* RbAmO₂F₂ [No. 166], (112̄0)-oriented surface, 4.2 Å film: HSE06 (remark: doubtful: it includes the strain energy of another functional's geometry) surface energy 0.18 J/m2
* Cs₂LiCrBr₆ [No. 164], (101̄0)-oriented surface, 6.4 Å film: r2SCAN mean distance to the nearest neighbour 2.758 Å, distance between the film's outermost nuclei 4.021 Å, shortest distance between two atoms 2.518 Å